First-principles data

## ZnS [P6422]
PET-MAD-S 1.6 (machine-learned potential) results
energy relative to the zinc blende structure: 182.2 meV/atom

## GaN [R-3m, rhombohedral]
GFN1-xTB (tight binding) results
energy relative to the zinc blende structure: 95.91 meV/atom

## NaCl-type BAs
DFT (PBEsol) results
remark: doubtful: it includes the strain energy of another functional's geometry
energy relative to the zinc blende structure: 840.5 meV/atom

## GaP [P63/mmc]
MACE-MPA-0 (machine-learned potential) results
energy relative to the zinc blende structure: 406.4 meV/atom

## CdS [P-6m2, hexagonal]
MACE-MPA-0 (machine-learned potential) results
remark: doubtful: it includes the strain energy of another functional's geometry
energy relative to the zinc blende structure: 279.5 meV/atom

## wurtzite InP
DFT (r2SCAN) results
remark: doubtful: it includes the strain energy of another functional's geometry
energy relative to the zinc blende structure: 5.30 meV/atom

## wurtzite BP
DFT (PBEsol) results
energy relative to the zinc blende structure: 9.59 meV/atom

## AlSb [I-4m2, tetragonal]
PET-MAD-S 1.6 (machine-learned potential) results
energy relative to the zinc blende structure: 374.9 meV/atom

## ZnO [P63/mmc, hexagonal]
DFT (LDA) results
energy relative to the zinc blende structure: 286.9 meV/atom

## zinc-blende CuI, started as Pc
vdW-DF-cx results
remark: doubtful: it includes the strain energy of another functional's geometry
energy relative to the zinc blende structure: 0.20 meV/atom

## CdSe [P63/mmc, hexagonal]
LAK results
energy relative to the zinc blende structure: 197.9 meV/atom

## wurtzite ZnSe [P63mc, hexagonal]
LDA (VWN) results
remark: doubtful: it includes the strain energy of another functional's geometry
energy relative to the zinc blende structure: 4.81 meV/atom

## BeSe [P63/mmc, hexagonal]
DFT (LDA) results
remark: doubtful: it includes the strain energy of another functional's geometry
energy relative to the zinc blende structure: 452.4 meV/atom

## InAs [P63/mmc, hexagonal]
LDA (VWN) results
remark: doubtful: it includes the strain energy of another functional's geometry
energy relative to the zinc blende structure: 183.3 meV/atom

## NaCl-type MgTe
DFT (r2SCAN) results
energy relative to the zinc blende structure: 71.86 meV/atom

## wurtzite AlAs [P63mc]
GFN1-xTB (tight binding) results
energy relative to the zinc blende structure: -0.56 meV/atom

## GaAs [P63/mmc, hexagonal]
AM05 results
remark: doubtful: it includes the strain energy of another functional's geometry
energy relative to the zinc blende structure: 316.1 meV/atom

## AlN [Fm-3m]
revPBE+D3(BJ) results
energy relative to the zinc blende structure: 9.85 meV/atom